At the PBEsol level, Sb$_3$Sn$_3$Ti$_{10}$ [P$\bar{6}$2m] shows an E$_{form}$ of -0.48 eV per atom.
According to r2SCAN, epsilon-Al$_8$Fe$_5$ has an E$_{form}$ of -0.21 eV per atom.
At the r2SCAN level, HfPd$_6$Sc [P6$_3$/mmc] shows an E$_{form}$ of -0.88 eV per atom.
At the r2SCAN+U level, GaO$_4$V [C2/m] shows an E$_{form}$ of -2.24 eV per atom.